O vacancy with added N near the amorphous Al2O3/amorphous InGa3Zn2O8 interface (4.9 angstroms inside the InGa3Zn2O8 (amorphous) from interface 1) was studied in r2SCAN meta-GGA (remark: one site in one model; the glass itself may hold the carrier; the same calculation in HSE06 missed its lab check), where its transition level above valence band of amorphous InGa3Zn2O8 (+1/0) equals 1.01 eV and its transition level above valence band of amorphous InGa3Zn2O8 (0/-1) equals 1.69 eV.
an O vacancy with added N near the interface of amorphous HfO2 on amorphous InGa3Zn2O8 (0.2 Å into the amorphous HfO2 from interface 1) was studied in HISS (remark: one site in one model; a metastable level in HSE06; includes a wider rearrangement of the stack; the same calculation in HSE06 missed its lab check), where its transition level above valence band of amorphous InGa3Zn2O8 (0/-1) equals 2.76 eV.